crystal & space group & method & remark & E_form [eV atom⁻¹] & observed \\
\hline
InS & F-43m & PET-OMat-S (machine-learned potential) & doubtful: it includes the strain energy of another functional's geometry & -0.3 & InS (Pnnm): formation enthalpy = -138.1 kJ/mol (298.15 K) \\
Gd5Ga3B & P6_3/mcm & PBE+U & - & -0.4 & - \\
purple plague (AuAl2) & - & PBEsol+D3(BJ) & - & -0.4 & formation enthalpy = -30.2 kcal/mol (298 K) \\
Sn2Pt2SSe7 & P3m1 & LDA & doubtful: it includes the strain energy of another functional's geometry & -0.4 & - \\